Task: estimate the r2SCAN+D3(BJ)-ATM result for C6 Si5 V1 [P3m1].
Answer: formation energy -0.3 eV atom⁻¹

Q: What does DFT (PBEsol) give for Mg2 O8 Sb2 Sr1 [R3̄]?
A: The formation energy is -2.0 eV atom⁻¹.

Q: What does DFT-LDA give for Ga1 Pt2 Ti3 [P4/mmm]?
A: The formation energy is -0.8 eV atom⁻¹.

Task: estimate the DFT (PBEsol) result for C2 Nb1 Ta2 V1 [Pm].
Answer: formation energy -0.6 eV atom⁻¹

Task: estimate the HSE06 hybrid DFT result for Co2 La1 Lu1 Si2 [Imma].
Answer: formation energy -0.6 eV atom⁻¹

Q: What does DFT-LDA give for Ru1 Ti2 [I4/mmm] (remark: doubtful: it includes the strain energy of another functional's geometry)?
A: The formation energy is -0.5 eV atom⁻¹.

Q: What does PET-OMat-S (machine-learned potential) give for Au3 In1 Sb2 [I4/mmm]?
A: The formation energy is -0.1 eV atom⁻¹.

Task: estimate the HSE06 hybrid DFT result for Ge1 Pt2 Si5 Sr2 [Amm2].
Answer: formation energy -0.7 eV atom⁻¹